First-principles data

When La₂AgAu [#160] is calculated with PET-MAD-S 1.6 (machine-learned potential), the wavenumber of the lowest-lying optical phonon at the Brillouin zone centre (negative if imaginary) is 72.14 cm⁻¹.
When L10 NiFe [P4/mmm] (+1.5% uniaxial strain along [100]) is calculated with MACE-MPA-0 (machine-learned potential), the wavenumber of the lowest-lying optical phonon at the Brillouin zone centre (negative if imaginary) is 166.9 cm⁻¹.
We ran PET-OMat-S (machine-learned potential) on CaPtWO6 [P312] and found that its wavenumber of the lowest-lying optical phonon at the Brillouin zone centre (negative if imaginary) is 129.4 cm⁻¹.
We ran PET-MAD-S 1.6 (machine-learned potential) on KNaCd₂Bi₂ [#99] and found that its wavenumber of the lowest-lying optical phonon at the Brillouin zone centre (negative if imaginary) is 30.75 cm⁻¹.
We ran DFT-LDA on galena (lead(II) sulfide) [#225] (uniaxial strain ∥ [110]: +1%, transverse dimensions constant) and found that its wavenumber of the lowest-lying optical phonon at the Brillouin zone centre (negative if imaginary) is 66.70 cm⁻¹.
When Sr₂Pd₂Ag [#71] is calculated with HSE03, the wavenumber of the lowest-lying optical phonon at the Brillouin zone centre (negative if imaginary) is 69.32 cm⁻¹.
When MgCdZnS₃ [#160] (uniaxial strain ∥ [112̄0]: +2%, transverse dimensions constant) is calculated with r²SCAN, the wavenumber of the lowest-lying optical phonon at the Brillouin zone centre (negative if imaginary) is 46.20 cm⁻¹, the average high-frequency dielectric constant is 4.817 and the static refractive index n(0) averaged over directions is 2.195.
When MgCdSi₂P₄ [#82] is calculated with GGA-PBEsol, the wavenumber of the lowest-lying optical phonon at the Brillouin zone centre (negative if imaginary) is 82.49 cm⁻¹, the average high-frequency dielectric constant is 9.947, the lattice thermal conductivity (κ_xx + κ_yy + κ_zz)/3 at room temperature is 11.22 W/(m K), the κ_L perpendicular to c at room temperature is 11.56 W/(m K), the κ_L along the c axis at room temperature is 10.54 W/(m K) and the orientation-averaged phonon thermal conductivity at room temperature for isotopically pure material is 11.53 W/(m K).
When 1T-tantalum diselenide (uniaxial strain ∥ [11̄00]: +2%, transverse dimensions constant) is calculated with rVV10, the wavenumber of the lowest-lying optical phonon at the Brillouin zone centre (negative if imaginary) is 134.1 cm⁻¹.
We ran HSE on Sc₂NbZn [#123] (biaxial ε_∥ = -1.2%, (100) plane) and found that its wavenumber of the lowest-lying optical phonon at the Brillouin zone centre (negative if imaginary) is 132.9 cm⁻¹.
When cubic inverse perovskite Ca₃GeO (at 2 GPa) is calculated with r²SCAN (remark: doubtful), the wavenumber of the lowest-lying optical phonon at the Brillouin zone centre (negative if imaginary) is 97.47 cm⁻¹.
We ran r²SCAN on CsKAg₂ZrS₄ [#3] (biaxial ε_∥ = +1.2%, (010) plane) and found that its wavenumber of the lowest-lying optical phonon at the Brillouin zone centre (negative if imaginary) is 19.61 cm⁻¹, its average high-frequency dielectric constant is 4.233 and its static refractive index n(0) averaged over directions is 2.057.
When Be2Mg2Se3Te [R3m] is calculated with GGA-PBEsol, the wavenumber of the lowest-lying optical phonon at the Brillouin zone centre (negative if imaginary) is 21.48 cm⁻¹.
We ran SevenNet-l3i5 (machine-learned potential) on Na₂KPdCl₅F [#8] and found that its wavenumber of the lowest-lying optical phonon at the Brillouin zone centre (negative if imaginary) is -40.75 cm⁻¹.
We ran r²SCAN on W₃VSi₂C₆ [#156] (at 10 GPa) and found that its wavenumber of the lowest-lying optical phonon at the Brillouin zone centre (negative if imaginary) is 33.10 cm⁻¹.
We ran HISS on RaCd₂Bi₂ [#164] and found that its wavenumber of the lowest-lying optical phonon at the Brillouin zone centre (negative if imaginary) is 32.11 cm⁻¹.
We ran GGA-PBEsol on Pb₃CdS₂Se₂ [#160] and found that its wavenumber of the lowest-lying optical phonon at the Brillouin zone centre (negative if imaginary) is 40.62 cm⁻¹, its lattice thermal conductivity (κ_xx + κ_yy + κ_zz)/3 at room temperature is 0.921 W/(m K), its κ_L along the c axis at room temperature is 0.979 W/(m K) and its orientation-averaged phonon thermal conductivity at room temperature for isotopically pure material is 0.921 W/(m K).
We ran GGA-PBEsol on Sc₂Te [#139] (biaxial ε_∥ = +1.5%, (001) plane) and found that its wavenumber of the lowest-lying optical phonon at the Brillouin zone centre (negative if imaginary) is 85.28 cm⁻¹.
When KLi₂Sb [#160] is calculated with BLYP, the wavenumber of the lowest-lying optical phonon at the Brillouin zone centre (negative if imaginary) is 53.21 cm⁻¹.
We ran GGA-PBEsol on ScCd₂ [#191] and found that its wavenumber of the lowest-lying optical phonon at the Brillouin zone centre (negative if imaginary) is 59.95 cm⁻¹, its ρ_ph(300 K) in the ab plane is 21.35 μΩ-cm, its ρ_ph(300 K) along c is 13.03 μΩ-cm, its λ_e-ph is 0.344 and its mean free path of electrons at room temperature is 6.482 nm.
We ran r2SCAN+rVV10 on YAlI₄ [#12] (same cell size and shape as YGaI₄) and found that its wavenumber of the lowest-lying optical phonon at the Brillouin zone centre (negative if imaginary) is 36.62 cm⁻¹.
We ran SevenNet-0 (machine-learned potential) on NaCuHgSnSe₄ [#82] (+2.4% (110) biaxial strain, out-of-plane dimension fixed) and found that its wavenumber of the lowest-lying optical phonon at the Brillouin zone centre (negative if imaginary) is 27.59 cm⁻¹.
When LaIrPt [#74] is calculated with SevenNet-l3i5 (machine-learned potential), the wavenumber of the lowest-lying optical phonon at the Brillouin zone centre (negative if imaginary) is 52.72 cm⁻¹.
We ran HSE on NiAs-type PtSn and found that its wavenumber of the lowest-lying optical phonon at the Brillouin zone centre (negative if imaginary) is 78.95 cm⁻¹.
When CdHg₃Te₄ [#160] is calculated with GAM, the wavenumber of the lowest-lying optical phonon at the Brillouin zone centre (negative if imaginary) is 18.02 cm⁻¹.
We ran PET-OMat-S (machine-learned potential) on Cu₃InSnSe₂ [#166] and found that its wavenumber of the lowest-lying optical phonon at the Brillouin zone centre (negative if imaginary) is 18.88 cm⁻¹.
We ran MACE-MPA-0 (machine-learned potential) on ZrNi2Al [P63/mmc] and found that its wavenumber of the lowest-lying optical phonon at the Brillouin zone centre (negative if imaginary) is 112.7 cm⁻¹.
We ran SevenNet-0 (machine-learned potential) on Co2Ni3Ag [P4/mmm] and found that its wavenumber of the lowest-lying optical phonon at the Brillouin zone centre (negative if imaginary) is 66.69 cm⁻¹.
We ran PET-OMat-S (machine-learned potential) on InMnGaF₆ [#149] (biaxial ε_∥ = -1.5%, (0001) plane) and found that its wavenumber of the lowest-lying optical phonon at the Brillouin zone centre (negative if imaginary) is 52.75 cm⁻¹.
When Sc2Se [P4/nmm] is calculated with r²SCAN, the wavenumber of the lowest-lying optical phonon at the Brillouin zone centre (negative if imaginary) is 94.43 cm⁻¹.
We ran GGA-PBEsol on Mg₂SiO₄ (magnesium orthosilicate) [#164] (-2.4% axial strain in the [11̄00] direction) and found that its wavenumber of the lowest-lying optical phonon at the Brillouin zone centre (negative if imaginary) is 141.1 cm⁻¹, its average high-frequency dielectric constant is 2.902 and its static refractive index n(0) averaged over directions is 1.703. As measured, unstrained Mg2SiO4 (olivine) has a refractive index of 1.651 (at 589 nm, mean index).
We ran MACE-MPA-0 (machine-learned potential) on TaMo [#74] and found that its wavenumber of the lowest-lying optical phonon at the Brillouin zone centre (negative if imaginary) is 135.7 cm⁻¹.